Calculated properties

formula; symmetry; method; result
Yb2In; Pnma; r2SCAN; "field gradient Vzz (In) 5.59 ×10²¹ V/m²; field gradient's asymmetry (In) 0.90; quadrupole coupling size (In) 104 MHz; highest NQR line (In) 16.2 MHz"
Na2Bi5AuO11; P4/mbm; r2SCAN; "field gradient Vzz (Na) 0.87 ×10²¹ V/m²; field gradient's asymmetry (Na) 0.20; quadrupole coupling size (Na) 2.20 MHz; highest NQR line (Na) 1.11 MHz"
GdCuSnSe2S; Cmcm; r2SCAN; "field gradient Vzz (Gd) -5.45 ×10²¹ V/m²; field gradient's asymmetry (Gd) 0.25; quadrupole coupling size (Gd) 167 MHz; highest NQR line (Gd) 84.5 MHz; field gradient Vzz (Cu) 0.74 ×10²¹ V/m²; field gradient's asymmetry (Cu) 0.34"
SnSO4; Pnma; r2SCAN+rVV10; "field gradient Vzz (Sn) -16.6 ×10²¹ V/m²; field gradient's asymmetry (Sn) 0.06; field gradient Vzz (S) -2.17 ×10²¹ V/m²; field gradient's asymmetry (S) 0.66; quadrupole coupling size (S) 3.64 MHz; highest NQR line (S) 1.95 MHz"
Cu7Ag; Fmmm; r2SCAN; "field gradient Vzz (Ag) -0.65 ×10²¹ V/m²; field gradient's asymmetry (Ag) 0.07"
La2Pd5Cu2; P4/mmm; r2SCAN; "field gradient Vzz (Cu) -3.90 ×10²¹ V/m²; field gradient's asymmetry (Cu) 0.00; quadrupole coupling size (Cu) 20.7 MHz; highest NQR line (Cu) 10.4 MHz"
Sr2SiSe2S2; P2_1/m; r2SCAN+rVV10; "field gradient Vzz (Si) 0.94 ×10²¹ V/m²; field gradient's asymmetry (Si) 0.48; field gradient Vzz (S) 9.14 ×10²¹ V/m²; field gradient's asymmetry (S) 0.07; quadrupole coupling size (S) 15.3 MHz; highest NQR line (S) 7.68 MHz"
NaTl2WF6; C2/m; r2SCAN+U; "field gradient Vzz (W) -0.64 ×10²¹ V/m²; field gradient's asymmetry (W) 0.99"